Calculations on a Ru atom (bonded to 4 O) of intact adsorbed RuO4 on bare Pd(111) (coverage 0.95 per nm²) with r2SCAN ΔSCF on r2SCAN+rVV10 geometries (remark: not checked against measurements; less sure for a transition metal in a compound) yield an EB(Ru 3d5/2) + Φ(adsorbate-free surface) − EB(Ru 3d5/2 of Ru bonded to 4 O in gas-phase RuO4) of -7.37 eV, a ruthenium 3d5/2 chemical shift (initial-state part, relative to ruthenium bonded to 4 O in RuO4 vapour, after adding the work function of the surface without adsorbates) of -2.88 eV and a final-state (FS) term of the Ru 3d5/2 CLS (ref. Ru bound to 4 O in RuO4 gas, adsorbate-free surface WF added) of -4.49 eV.
With r2SCAN ΔSCF on r2SCAN+rVV10 geometries, we obtain for a Ru atom (bonded to 4 O, and to O of the surface) of intact adsorbed RuO4 on clean (0001) surface of hexagonal La2O3 (coverage 0.83 per nm²) (remark: not checked against measurements; a little less sure, as it converged slowly; less sure for a transition metal in a compound) a Ru 3d5/2 core-level shift with respect to Ru bound to 4 O atoms in gaseous RuO4 of -4.47 eV and a final-state component ΔE_final of the Ru 3d5/2 shift from Ru bonded to 4 O in RuO4 gas of -3.64 eV.